First-principles data

## 3C-SiC, (V(C) + O(C)) complex, 3C polytype, charge +1, spin 1/2, about Cs symmetry, nucleus: O with 3 Si at 1.84 to 1.85 Å, part of the defect, 3.72 Å from the atom with the most spin
r2SCAN on HSE06 geometries results
nuclear quadrupole coupling constant of ¹⁷O: 6.45 MHz
spin density integrated over the atom's Voronoi cell: -0.004 electrons

## baddeleyite (ZrO2), V(O), charge -1, spin 1/2, on the O site with 4 Zr at a mean 2.21 Å, about C1 symmetry, nucleus: O with 4 Zr at 2.13 to 2.30 Å, 3.94 Å from the atom with the most spin
r2SCAN on HSE06 geometries results
nuclear quadrupole coupling constant of ¹⁷O: -1.31 MHz
spin density integrated over the atom's Voronoi cell: 0.044 electrons

## monoclinic HfO2 [P21/c], Cr on Hf's site, charge -2, spin 2, about C1 symmetry, nucleus: O with 3 Hf at 2.05 to 2.13 Å, 3.31 Å from the atom with the most spin
PBEsol on HSE06 geometries results
remark: the sign means little, as η is near 1
nuclear quadrupole coupling constant of ¹⁷O: -0.59 MHz

## alpha-quartz SiO2, (N(O) + N(O)) complex, charge -1, spin 1/2, about C1 symmetry, nucleus: O with 2 Si at 1.59 to 1.65 Å, 2.73 Å from the atom with the most spin
r2SCAN on HSE06 geometries results
remark: HSE06, which gave the structure, may spread the hole too far
nuclear quadrupole coupling constant of ¹⁷O: -4.73 MHz
spin density integrated over the atom's Voronoi cell: 0.005 electrons

## ZrSiO4 [I41/amd], vacancy of Zr, charge +1, spin 1/2, about C1 symmetry, nucleus: O with 1 Si at 1.60 Å and 2 Zr at 2.15 to 2.30 Å, 2.76 Å from the atom with the most spin
r2SCAN on HSE06 geometries results
remark: the state is in doubt
nuclear quadrupole coupling constant of ¹⁷O: -2.47 MHz
spin density integrated over the atom's Voronoi cell: 0.031 electrons

## bixbyite In2O3 [Ia-3], vacancy of In, charge -2, spin 1/2, on the In site with 6 O at a mean 2.19 Å, about C1 symmetry, nucleus: O with 3 In at 2.20 to 2.28 Å, with the most spin
r2SCAN on HSE06 geometries results
remark: this charge is never the stable one
nuclear quadrupole coupling constant of ¹⁷O: -11.5 MHz
spin density integrated over the atom's Voronoi cell: 0.741 electrons

## InGaZnO4 [P2/m], Rh(Ga), Ga and Zn ordered in rows, charge +1, spin 1/2, about Cs symmetry, nucleus: O with 1 Ga at 1.89 Å, 1 Rh at 1.93 Å and 1 Zn at 2.06 Å, 1.93 Å from the atom with the most spin, mean of 2 alike
r2SCAN on HSE06 geometries results
nuclear quadrupole coupling constant of ¹⁷O: 7.73 MHz
spin density integrated over the atom's Voronoi cell: 0.095 electrons

## HfZrO4 [Pc], Al on Zr's site, polar orthorhombic phase, Hf and Zr in alternate (001) planes, charge +1, spin 1, about C1 symmetry, nucleus: O with 1 Al at 1.93 Å, 2 Hf at 2.13 to 2.42 Å and 1 Zr at 2.32 Å, 2.7 Å from the atom with the most spin
HSE06 results
remark: a lower, rearranged state exists; the sign means little, as η is near 1
nuclear quadrupole coupling constant of ¹⁷O: -1.26 MHz
η_EFG: 0.97

## B1 MgO, C(O), charge 0, spin 1, about D3d symmetry, nucleus: O with 6 Mg at 2.10 Å, 5.95 Å from the atom with the most spin, mean of 6 alike
r2SCAN on HSE06 geometries results
nuclear quadrupole coupling constant of ¹⁷O: -0.02 MHz
spin density integrated over the atom's Voronoi cell: 0.002 electrons

## corundum (Al2O3), (V(Al) + Ge(Al)) complex, charge +1, spin 3/2, about C3 symmetry, nucleus: O with 3 Al at 1.87 to 1.94 Å, with the most spin, mean of 3 alike
r2SCAN on HSE06 geometries results
remark: a state with opposed spins is lower; the ground state is unsure
nuclear quadrupole coupling constant of ¹⁷O: -11.9 MHz
spin density integrated over the atom's Voronoi cell: 0.725 electrons

## cubic Y2O3 [Ia-3], N(O), charge 0, spin 1/2, about C1 symmetry, nucleus: O with 4 Y at 2.25 to 2.34 Å, 2.95 Å from the atom with the most spin
r2SCAN on HSE06 geometries results
nuclear quadrupole coupling constant of ¹⁷O: -0.66 MHz
spin density integrated over the atom's Voronoi cell: 0.019 electrons

## monoclinic Ga2O3, (N(O) + N(O)) complex, charge -1, spin 1/2, on the O site with 3 Ga at a mean 1.87 Å and the O site with 3 Ga at a mean 1.87 Å, about C2h symmetry, nucleus: O with 3 Ga at 1.82 to 1.94 Å, 3.07 Å from the atom with the most spin, mean of 4 alike
r2SCAN on HSE06 geometries results
remark: this charge is never the stable one
nuclear quadrupole coupling constant of ¹⁷O: 6.45 MHz
spin density integrated over the atom's Voronoi cell: -0.001 electrons

## anatase (TiO2), V(Ti), charge 0, spin 1, about C1 symmetry, nucleus: O with 1 O at 1.21 Å, part of the defect and with the most spin
r2SCAN on HSE06 geometries results
remark: the state is in doubt
nuclear quadrupole coupling constant of ¹⁷O: -8.90 MHz
spin density integrated over the atom's Voronoi cell: 1.002 electrons

## sinoite (Si2N2O), (V(O) + V(O)) complex, charge +1, spin 1/2, about Cs symmetry, nucleus: O with 2 Si at 1.63 to 1.64 Å, 3.68 Å from the atom with the most spin, mean of 2 alike
r2SCAN on HSE06 geometries results
remark: this charge is never the stable one
nuclear quadrupole coupling constant of ¹⁷O: -5.49 MHz
spin density integrated over the atom's Voronoi cell: 0.003 electrons

## antiferrodistortive SrTiO3, V(Ti), charge -1, spin 1/2, about C1 symmetry, nucleus: O with 1 O at 1.32 Å, 1 Ti at 2.39 Å and 4 Sr at 2.74 to 2.84 Å, 1.32 Å from the atom with the most spin
HSE06 results
remark: this charge is never the stable one; the state is in doubt; some of the distortion may be the host's own; the sign means little, as η is near 1
nuclear quadrupole coupling constant of ¹⁷O: 14.7 MHz
η_EFG: 0.95